## Pb3O4 [P42/mbc], neutral Pb vacancy (3-fold site), 28-atom cell, O-rich
PBE results
remark: doubtful: it includes the strain energy of another functional's geometry
formation energy E_f: 2.13 eV

## Ni3Co [Cmmm, #65], V_Ni[0] center (next to 2 Co and 10 Ni), 32-atom cell, Co-rich
PET-OMat-S (machine-learned potential) results
formation energy E_f: 1.54 eV

## Mg3Zn3S5Se [P3m1], neutral Se-on-S antisite (site 5 of 5), 36-atom cell, from the pure elements
PET-OMat-S (machine-learned potential) results
formation energy E_f: 0.20 eV

## Mo2NbCN2 [P3m1, #156], H_i[0] center, 24-atom cell, from the pure elements
PET-MAD-S 1.6 (machine-learned potential) results
formation energy E_f: 0.77 eV

## AlB2-type zirconium boride, V_B[0] center, 24-atom cell, B-rich
r²SCAN results
formation energy E_f: 3.88 eV

## ReRuB4 [P-6m2], neutral C interstitial, 24-atom cell, from the pure elements
PBEsol results
formation energy E_f: 5.47 eV

## zinc silicon nitride (ZnSiN2) [R3m, #160], V_Zn[0] center, 28-atom cell, from the pure elements
PBE results
formation energy E_f: 3.29 eV

## Sn2Ag3Au3 [P-6m2, #187], V_Au[0] center, 24-atom cell, from the pure elements
PBEsol results
remark: doubtful
formation energy E_f: 0.24 eV

## Ga3PAs2 [P3m1, #156], O_i[0] center, under -0.75% of biaxial strain in the (0001) plane ({111} on the underlying cubic axes), 24-atom cell, from the pure elements
MACE-MPA-0 (machine-learned potential) results
formation energy E_f: -1.55 eV

## WHfCN [P3m1, #156], C_N[0] center, 36-atom cell, from the pure elements
RPBE results
remark: doubtful: it includes the strain energy of another functional's geometry
formation energy E_f: 1.79 eV

## strontium titanium trioxide (SrTiO3) [Amm2, #38], V_Sr[0] center, 40-atom cell, from the pure elements
PBEsol results
formation energy E_f: 8.76 eV

## hafnium germanate (HfGeO4) [Cmmm, #65], Ge_Hf[0] center, 24-atom cell, from the pure elements
vdW-DF-cx results
remark: doubtful: it includes the strain energy of another functional's geometry
formation energy E_f: 6.43 eV